DFT results

In4BP5 (space group R3m) / AM05 / mean density of states in a window of roughly ±0.2 eV centred on EF 0.035 states/eV per atom
lutetium monotelluride (space group P4/nmm) / PBEsol / mean density of states in a window of roughly ±0.2 eV centred on EF 0.508 states/eV per atom / mean Fermi speed 5.317 10⁵ m/s / intraband plasma frequency ωp (isotropic average) 4.049 eV / ħω_p,ab 4.544 eV / c-axis Drude plasma frequency 2.807 eV / directionally averaged resistivity–mean free path product 17.77 10⁻¹⁶ Ω m²
rock-salt TiN (space group Fm-3m) / GW (G₀W₀@PBEsol) / mean density of states in a window of roughly ±0.2 eV centred on EF 0.392 states/eV per atom / mean Fermi speed 7.680 10⁵ m/s
Hf4ON (space group Cmmm), on the lattice of Hf4CN / rev-vdW-DF2 / mean density of states in a window of roughly ±0.2 eV centred on EF 0.411 states/eV per atom